First-principles data

* gaseous diethylselenium (SeEt2), Se atom (bonded to 2 C), isolated molecule: PBEsol ΔSCF on r2SCAN+rVV10 geometries (remark: its lab check passed, but lacked some of these elements) core-level Se 3d5/2 binding-energy shift (relative to Se bonded to 2 H in gaseous H2Se) -1.62 eV